Formula	Symmetry	Functional	Volume-normalised absorption cross-section of a small spherical particle in water over 400–700 nm [μm²/μm³]	Volume-normalised absorption cross-section of a small spherical particle in water over 700–1350 nm [μm²/μm³]
Ca3 Cu1 Ga3 Ge2	P-62m	DFT (r2SCAN)	14	4.0
La2IrAg	P21/m	DFT (r2SCAN)	16	8.0